Simulation summary

compound & case & functional & remark & longitudinal surface stress along the 7.19 Å edge of the surface cell (negative if compressive) [N/m] & transverse surface stress (90° to the 7.19 Å cell axis, tensile > 0) [N/m] & abs. shear surface stress (along the 7.19 Å cell axis) [N/m] \\
\hline
a free-standing (101) film of 2 cation layers cut from tetragonal (P42/nmc) ZrO2 & indexed on a 3.6 × 3.6 × 5.2 Å cell, with 4 H2O taken up on each face per 45 Å² cell & r²SCAN+rVV10 & not checked against measurements & -1.01 & 1.18 & 0.00 \\